Calculated properties

| compound | space group | system | functional | remark | density of states within about 0.2 eV of the Fermi level [states/eV per atom] |
|---|---|---|---|---|---|
| rutile WO2(100) slab | - | 10.0 Å film | WC | - | 0.324 |
| RhGe | - | slab model of the (001) surface, about 10 Å thick, with Si for the outermost Ge | WC | - | 0.537 |
| ordered Hf0.5Ti0.5N(110) slab | P4/mmm | 11.1 Å film | DFT-PBE | - | 0.410 |
| Si2C | Fd-3m | (001) surface, 6.1 Å film | DFT-PBEsol | - | 0.361 |
| Zn4AuY(11-20) slab | P6/mmm | 6.6 Å film | DFT-PBEsol | doubtful | 0.632 |
| AlCuAg(11-20) slab | P3m1 | 7.0 Å film | revPBE+D3(BJ) | - | 0.286 |
| D019 SnTi3(0001) slab | P63/mmc | 9.5 Å film | DFT-PBE | - | 1.530 |
| Li2Ca | - | slab model of the (10-10) surface, about 11 Å thick, with Sr for the outermost Ca | DFT-PBE | - | 0.723 |